Computed values

* AgCd₂InS₄ (Cm): a fit to the RPA's screening (on r2SCAN's bands) range-separation parameter μ 1.22 Å⁻¹